Computed values

[GGA-PBEsol] CaSrBa2C4O12 (space group Pm, no. 6): B_0 = 60 GPa
[HSE] Na2YAgI6 (space group R3): B_0 = 10 GPa
[PET-OMat-S (machine-learned potential)] NiPd2Hf (space group I4/mmm, no. 139): B_0 = 173 GPa
[HSE] Co3Fe2Si (space group P-3m1, no. 164): B_0 = 205 GPa
[SevenNet-l3i5 (machine-learned potential)] Ir5Pt (space group P4/mmm): B_0 = 320 GPa
[PBEsol+D3(BJ)-ATM] TaKF6 (space group Fm-3m, no. 225): B_0 = 18 GPa
[GGA-PBEsol] NbTaN (space group P-3m1, no. 164): B_0 = 269 GPa
[MACE-MPA-0 (machine-learned potential)] GaAuNiSr (space group R3m, no. 160): B_0 = 51 GPa
[GGA-PBEsol] CaSO4 (space group Pmn21, no. 31): B_0 = 56 GPa; vs measured: CaSO4 (anhydrite, Cmcm): bulk modulus = 56.1 GPa
[PET-MAD-S 1.6+D3(BJ) (machine-learned potential)] CuAgRb2Te2 (space group P-6m2, no. 187): B_0 = 29 GPa
[GGA-PBEsol] Y2Sc3N5 (space group Immm, no. 71): B_0 = 192 GPa
[PET-OMAD-S (machine-learned potential)] Cu4Y4O4SSe3 (space group P4mm, no. 99): B_0 = 88 GPa
[HSE12] Cd3BeTeS3 (space group R3m, no. 160): B_0 = 61 GPa
[HSE] KRbLaYTeS3 (space group Pm): B_0 = 36 GPa
[GGA-PBEsol] Sn2InMg9 (space group P4/mmm, no. 123): B_0 = 45 GPa
[PET-OMat-S (machine-learned potential)] ordered Na0.75Li1.25Te (space group P-43m, no. 215): B_0 = 23 GPa
[GGA-PBEsol] AlPS3Se (space group P1, no. 1): B_0 = 23 GPa
[PET-MAD-S 1.6 (machine-learned potential)] Zn2Cu3Y (space group Cmmm, no. 65): B_0 = 96 GPa
[PET-OMAD-S (machine-learned potential)] ScBS3 (space group C2/m, no. 12): B_0 = 83 GPa
[PET-OMAD-S (machine-learned potential)] Ag2HgZrSTe3 (space group Cm): B_0 = 39 GPa
[SevenNet-l3i5 (machine-learned potential)] W2VZr (space group P4/mmm, no. 123) (remark: doubtful: it relaxed to a cell whose proportions differ from the given one's by over 8%): B_0 = 188 GPa
[PET-OMAD-S (machine-learned potential)] Hf2AuC (space group R3m): B_0 = 154 GPa
[PET-MAD-S 1.6 (machine-learned potential)] IrLaSr (space group P3m1, no. 156): B_0 = 28 GPa
[GGA-PBEsol] La3O2S (space group P-3m1, no. 164): B_0 = 117 GPa